Q: What does r2SCAN+rVV10 give for an unsupported 6-cation-layer (010) slab cleaved from ferroelectric o-HfO2 (Pca21) (polar axis c, 2×1 cell, bare, doped with 2 Al for Hf and 1 O vacancy per 53 Å² cell, dopants in the outermost cation layer at the face with the higher vacuum level before doping) (remark: not checked against measurements)?
A: The average bond-vector distortion on doping, cation layer 1 counted from the higher-vacuum-level face of the undoped film is 0.53 Å, the average bond-vector distortion on doping, cation layer 2 counted from the higher-vacuum-level face of the undoped film is 0.19 Å, the average bond-vector distortion on doping, cation layer 3 counted from the higher-vacuum-level face of the undoped film is 0.06 Å, the average bond-vector distortion on doping, cation layer 4 counted from the higher-vacuum-level face of the undoped film is 0.02 Å, the average bond-vector distortion on doping, cation layer 5 counted from the higher-vacuum-level face of the undoped film is 0.01 Å and the average bond-vector distortion on doping, cation layer 6 counted from the higher-vacuum-level face of the undoped film is 0.01 Å.